Calculated properties

## SiCl4 adsorbed on Si-terminated PtSi(011) (axes b < a < c) precovered with 3.8 CH3 per nm², 1.58 nm² cell
r²SCAN+rVV10//rev-vdW-DF2 results
remark: the same calculation in rev-vdW-DF2 missed its lab check on clean surfaces
adsorption energy E_ads (negative = bound): -0.48 eV
change in E_ads with respect to the pristine surface (positive = less strongly bound): -0.04 eV

## wz-ZnO with Sc and compensating vacancies on 8.33% and 4.17% of the cation lattice sites, respectively, stress-free, one quasi-random Zn42Sc4O48 cell, single domain
r2SCAN results
remark: not checked against measurements
piezoelectric modulus e31: -0.50 C/m2
piezoelectric modulus e15: -0.39 C/m2
e31,f: -1.80 C/m2

## zinc-blende carborundum, Cu replacing Si (Cu_Si), 3C polytype, charge 0, spin 3/2, about Td symmetry, nucleus: Si with 4 C at 1.88 to 1.89 Å, 6.17 Å from the atom with the most spin, mean of 12 alike
r²SCAN on HSE06 geometries results
remark: the isotropic part lacks core polarization
isotropic hyperfine interaction with the ²⁹Si nucleus: -0.33 MHz
axial spin-dipolar term b of the ²⁹Si A-tensor (A∥ = a_iso + 2b): -0.30 MHz

## clean Si(100) with a buckled-dimer p(2×2) reconstruction, reaction Sn(NMe2)4 → Sn(NMe2)3* + NMe2* (dissociative adsorption), 1.18 nm² cell
r²SCAN+rVV10 results
remark: this method missed its lab check on barriers; a lower path may exist; no saddle was found; the barrier from the intact adsorbed state is unknown
forward energy barrier from the beginning of the minimum-energy path: 0.00 eV

## a single Fe adatom on Zr(0001)
r²SCAN+rVV10 results
remark: this method missed its lab check on metal adatoms; the adatom is metastable, as it's lower once it enters or rearranges the surface; functionals disagree on its spin; the slab's magnetism may be an artefact
ΔE_ads from the free atom (negative = exothermic): -3.824 eV

## amorphous In-Ga-Zn oxide (In:Ga:Zn = 1:3:2), O atom (of those within 4 Å) whose 1s level changes most at an O vacancy (charge 0)
r²SCAN with half a core hole results
remark: such values missed their lab check; a learned potential made the glass; some sites include a lasting rearrangement of the glass
avg. O K-edge XAS ΔE_onset (32 sites, ref. same atom without defect): -0.30 eV
defect-induced shift of the O K-edge XAS onset for the same atom (lowest of 32 sites): -1.10 eV
displacement of the oxygen K-edge absorption threshold energy from the same atom's defect-free value, maximum over 32 sites: 0.29 eV
spread (1 s.d.) of the X-ray absorption onset shift at the oxygen K edge among 32 sites: 0.41 eV
O K-edge XAS onset shift vs. the same atom without the defect (mean of the 10 sites with 2 Ga and 1 Zn nearest neighbors): -0.27 eV
O K-edge XAS onset shift vs. the same atom without the defect (mean of the 5 sites with 1 Ga and 3 Zn nearest neighbors): -0.12 eV

## bare Cu(100) slab, Cl atom (in Cl5Si2; bonded to Si; Cl-Si 2.09 Å; one of 2 alike) of reacted Si2Cl6 (split into Cl5Si2 (on Cu) and Cl (on Cu)), coverage 0.99 per nm²
r²SCAN on r²SCAN+rVV10 geometries results
remark: other products may be lower
Cl Bader charge (ground state): -0.74 e
Cl Bader charge (core-hole state, incl. hole charge): -0.07 e
ΔN_Bader of the adsorbate (core-hole state minus ground state, overestimates charge transfer): 0.67
full span of initial-state Cl 2p3/2 XPS shifts within the set of like atoms (highest − lowest): 0.34 eV

## amorphous InZnO_x (In/Zn = 5/1), Zn atom (bonded to 5 O; 2.87 Å from the defect) at an O vacancy (charge +2; the missing O was bonded to 3 In; nearest metals In at 2.2 Å, In at 2.4 Å, In at 2.7 Å, Zn at 2.9 Å and In at 3.4 Å)
HSE06 on r²SCAN geometries results
remark: such values missed their lab check; a learned potential made the glass
C_Q (e²qQ/h) of ⁶⁷Zn: 12.8 MHz

## baddeleyite (zirconium oxide), Rh replacing Zr (Rh_Zr), charge -2, spin 1/2, about C1 symmetry, nucleus: O with 2 Zr at 1.98 to 2.00 Å and 1 Rh at 2.19 Å, 2.19 Å from the atom with the most spin
r²SCAN on HSE06 geometries results
remark: this charge is never the stable one; in a test radical the isotropic part was over 25% off the all-electron value
¹⁷O Fermi contact term: -61.6 MHz
¹⁷O dipolar hyperfine coupling T (A∥ = a_iso + 2T): -14.6 MHz

## hydroxylated m-HfO₂(1̄11) with terminal and bridging OH coverages of 2.3 and 2.3 nm⁻², C atom (bonded to O and Co; C-O 1.14 Å, C-Co 1.78 Å) of intact adsorbed Co(CO)3(NO), coverage 0.76 per nm²
r²SCAN ΔSCF on r²SCAN+rVV10 geometries results
remark: its lab check passed, but had no case like this; a bond of the surface opens; less sure, as electrons probably drifted into a level that the hole pulls down
BE(C 1s) relative to E_vac of the surface prior to adsorption (single-line experimental calibration): 292.00 eV

## Ru (elemental ruthenium) [P6₃/mmc, No. 194], ordered alloy with hafnium at a site fraction x = 1/16 on the ruthenium sublattice, neutral Ru15Hf cell of symmetry P-6m2, in tension along [0001], other stresses relaxed
r2SCAN results
remark: run without spin, though a magnetic state lies lower at the highest stress
transverse strain ε⊥ orthogonal to [21̄1̄0] and the load under an applied tensile strain of 15%: -2.8 %

## Si₂CN₄ (silicon carbodiimide nitride) [Aea2, No. 41], Mn replacing Si (Mn_Si)
r²SCAN with HSE06 band edges results
remark: such peaks were too low in GaN; this method missed its lab check on levels
vertical emission energy for radiative hole capture by the -2 state: 2.58 eV

## amorphous InGaO_x (In/Ga = 2/1), O atom (bonded to 2 In and 2 Ga at 1.90 to 2.33 Å), defect-free, quenched sample 8
LAK on r²SCAN geometries results
remark: such values missed their lab check; a learned potential made the glass
¹⁷O quadrupole coupling constant (C_Q): -1.80 MHz

## the aqueous reaction HF + GeF2(OH)(OSiH3) → SiH3(OH) + GeF3(OH), undissociated molecules at 1 mol/L in pure water, no explicit solvent
PBE0-D3(BJ)/SMD//B3LYP-D4 results
remark: checked against only a few measurements; the continuum hydrates HF too weakly
free energy of reaction ΔGr (T = 25 °C): -10.2 kJ mol⁻¹

## (100) surface of β-ZrF₄, ligand transfer F* + In(CH3)3 → CH3* + InF(CH3)2, which hands CH3 to a top Zr atom (originally bonded to 6 F), 1.54 nm² cell
RPBE//r²SCAN+rVV10 results
remark: r2SCAN+rVV10 missed its lab check on barriers; a lower path may exist; a more strongly bound state lies off this path
overall barrier including desorption (largest rise from any state to a later one): 1.17 eV

## amorphous InZnO_x (In/Zn = 1/1), In atom (with a share of the trapped electrons; neighbours O at 2.16, 2.26, 2.27, 2.29 and 2.29 Å; nearest metal Zn at 3.13 Å; 1.96 Å from the defect) at an O vacancy (charge 0; the missing O was bonded to 3 In; nearest metals In at 2.0 Å, In at 2.3 Å, In at 2.6 Å, Zn at 3.2 Å and Zn at 3.3 Å)
r2SCAN results
remark: a learned potential made the glass; it may ionize in a larger cell
gain ΔNs in sphere-integrated s-state occupation, referenced to the same atom in the defect-free system: 0.09

## Sn-substituted 2H-WSe₂ (P63/mmc, 4.17% of W replaced, N_Sn = 6.7×10²⁰ cm⁻³), bulk layered crystal, periodic array of neutral dopants, at the undoped r2SCAN+rVV10 lattice, site symmetry -6m2, no spin-orbit coupling
LAK on r²SCAN+rVV10 geometries results
remark: not checked against measurements
calculated intrinsic band gap of the host material: 1.201 eV

## the gas-phase protolysis WCl3I3 + HI → WCl2I4 + HCl
ωB97M-V on a saddle from the learned potential OrbMol-v2 results
remark: not checked against measurements; DFT didn't confirm this saddle
singlet TS electronic energy with respect to the isolated reactants: 82.4 kJ mol⁻¹

## Co diffusion along the coincidence interface of Ir(111) with Ti-terminated TiN(111), matched at 16:13 surface cells, rotated by 13.9°, TiN strained by 0.8% and 0.8%
RPBE results
remark: the same calculation in r2SCAN missed its lab check; an idealized interface
segregation energy from the Ir lattice interior, most stable bulk site as reference (negative = stable segregation): -0.14 eV

## (0001) surface of GaN with an F : top-Ga ratio of 3 : 4, ligand transfer F* + SiHCl(CH3)2 → Cl* + SiHF(CH3)2, which hands Cl to a top Ga atom (originally bonded to 3 N and 3 F), 1.40 nm² cell
r²SCAN+rVV10 results
remark: this method missed its lab check on barriers; a barrierless path may exist; a higher saddle may lie on the way; the polar slab has an unscreened field
activation energy from the adsorbed state: 0.43 eV
relative energy of the transition state, with the separated reactants as zero: -1.05 eV
activation energy of the reverse reaction, measured from the adsorbed products: 0.89 eV

## AlN(0001) surface precovered with 3/4 ML NH₂ and 1/4 ML NH₃ atop Al, with 8.0 HCl per nm² then adsorbed, removal of one surface atom as NH3(g), 1.00 nm² cell
rev-vdW-DF2//r²SCAN+rVV10 results
remark: not checked against measurements; an upper bound; the polar slab has an unscreened field
ΔE_removal at the most favorable site found, with any ligands drawn from the surface: 1.56 eV

## the transition state of the gas-phase protolysis SiF(CH3)2(N(CH3)2) + HF → SiF2(CH3)(N(CH3)2) + CH4, singlet path
ωB97X-D3(BJ) results
distance between the Si and C atoms of the bond being broken: 2.11 Å
order of the breaking silicon-carbon bond from Mayer analysis: 0.67
distance between the H and F atoms of the bond being broken: 1.21 Å
order of the breaking hydrogen-fluorine bond from Mayer analysis: 0.37
forming Si–F bond length: 2.03 Å
BO_Mayer(Si–F) of the forming bond: 0.47

## loss of one H atom from adsorbed Rh(CH₂CHCH₂)₃ to the Rh(111) surface, leaving Rh(CH₂CHCH₂)₂(CH₂CHCH)* and H*, at a hydrogen precoverage of 5.1 atoms per nm², 1.57 nm² cell
RPBE//rev-vdW-DF2 results
remark: the barrier may be far too high, as the path may not begin at the reactant's lowest pose; the barrier may be too low, as DFT didn't follow the whole path
transition-state destabilization relative to the clean surface, both energies referenced to the gas (positive = less stable): -0.14 eV

## MgO [Fm-3m], B on Mg's site next to N on O's site, charge +1, spin 1/2, about Cs symmetry, nucleus: O with 1 B at 1.41 Å and 4 Mg at 2.16 to 2.25 Å, 2.44 Å from the atom with the most spin, mean of 2 alike
r²SCAN on HSE06 geometries results
remark: this charge is never the stable one; in a test radical the isotropic part was over 25% off the all-electron value
¹⁷O Fermi contact term: -5.25 MHz
¹⁷O dipolar hyperfine coupling T (A∥ = a_iso + 2T): -6.65 MHz

## reaction Co(iPr-amd)2(g) + 24 H2O(g) → Co(s) + 12 CO2(g) + 4 HCN(g) + 39 H2(g), iPr-amd: N,N'-diisopropylacetamidinate
RPBE//rev-vdW-DF2 results
remark: this method missed its lab check, putting depositions too far uphill
ZPE-uncorrected reaction energy (electronic energies only): 18.59 eV
Gibbs reaction energy at 200 °C, all gases at 1 bar each: -5.92 eV
Gibbs reaction energy at 300 °C, all gases at 1 bar each: -9.46 eV
Gibbs reaction energy at 400 °C, all gases at 1 bar each: -13.10 eV

## the reaction CH2CHCCH* → CH2CHCC* + H* on Si/Ti-terminated Ti5Si3(0001)
optB88-vdW//rev-vdW-DF2 results
remark: the same calculation in rev-vdW-DF2 missed its lab check; the program warned about an electronic state
forward barrier Ea,fwd, referenced to the adsorbed reactant: 1.46 eV
ETS relative to the gas-phase reactant: -3.08 eV

## product complex of the gas-phase protolysis NiCp(NO) + HCOOH → Ni(HCOO)(NO) + CpH, singlet
PW6B95-D3(BJ)//ωB97X-D3(BJ) results
remark: not checked against measurements; spin-contaminated
ΔH(298 K) relative to separated reactants: 16.1 kJ mol⁻¹

## the reaction Al(dmap)I2* → AlI2* + dmap* on Al-terminated NiAl(100), dmap: 1-dimethylamino-2-propoxide
harmonic transition-state theory on RPBE//rev-vdW-DF2 results
remark: an adsorbate has partly split; close to its periodic image, so may depend on the cell's size
300 °C reverse rate constant per site at unit coverages, log10(k/s⁻¹): 7.7

## ZnO (zinc monoxide), Zn vacancy defect next to the H interstitial (Vac_Zn–Hᵢ), net spin 1 μB at charge 0 and 0 μB at charge -1
DD-r²SCAN results
remark: such values missed their lab check
vertical transition energy for radiative electron capture, initial charge state 0: 1.19 eV
vertical optical ionization energy, electron to the conduction band, initial charge state -1: 2.90 eV
vertical transition energy for radiative hole capture, initial charge state -1: 0.45 eV
vertical photoionization energy for hole emission from charge state 0: 2.16 eV

## near-interface Si-O bond (regular, non-defective) in the SiO₂/Ge(001) stack, 1.8 Å into the amorphous SiO2 from interface 1, total charge 0, reaction: Si-O + H2 → Si-H + H-O
r2SCAN results
remark: one path at one site in one model; may include a change elsewhere in the stack; only H's modes are counted; not checked against measurements
ZPE correction to the forward barrier (H): 0.074 eV
change in forward barrier height due to zero-point energy, deuterated: 0.053 eV
zero-point energy correction to the reverse barrier for hydrogen: -0.132 eV
ΔZPE of the reverse barrier with deuterium: -0.094 eV
ZPE correction to the reaction energy (H): 0.206 eV
reaction-energy shift from zero-point motion for ²H: 0.146 eV

## carbon on the oxygen site near the interface of a-HfO₂ on a-InGaZnO₄, 1.0 Å into the amorphous InGaZnO4 from interface 2
r2SCAN results
remark: one site in one model; one charge is only metastable; includes a wider rearrangement of the stack; the same calculation in HSE06 missed its lab check
thermodynamic transition level ε(+6/+5) relative to the valence band maximum of amorphous InGaZnO₄: 2.54 eV
thermodynamic transition level ε(+4/+3) relative to the valence band maximum of amorphous InGaZnO₄: 3.22 eV

## ZrSiO₄ (zirconium(IV) silicate) [I4₁/amd, No. 141], N replacing O next to an O vacancy defect (N_O–Vac_O), charge +2, spin 1/2, about Cs symmetry, nucleus: Zr with 6 O at 2.05 to 2.33 Å and 1 N at 2.23 Å, 2.23 Å from the atom with the most spin
DD-PBE0 on HSE06 geometries results
remark: the isotropic part lacks core polarization
⁹¹Zr anisotropic hyperfine coupling constant b (A∥ = a + 2b): 1.12 MHz